| Compound | Space group | System | Theory | Remark | Enthalpy relative to the NiAs type structure [meV/atom] |
|---|---|---|---|---|---|
| manganous sulfide | P4/nmm | pressure: 2 GPa | DFT-LDA | doubtful: it includes the strain energy of another functional's geometry | 69.10 |